{"compound": "slab model of the tetragonal HfO2 (112) surface (P42/nmc, free-standing, 8 cation layers)", "system": "Miller indices refer to a 3.6 × 3.6 × 5.2 Å cell, 2×1 supercell, clean surfaces", "method": "one-shot HSE06 on r2SCAN+rVV10 orbitals and geometries", "remark": "not checked against measurements; it may have no barrier to the lower form; only metastable; the k-mesh can miss a band edge", "energy from the valence band maximum to the vacuum level (average of both surfaces) [eV]": 7.17, "χ (mean of both faces) [eV]": 1.74, "theoretical E_g (counting any surface states) [eV]": 5.43}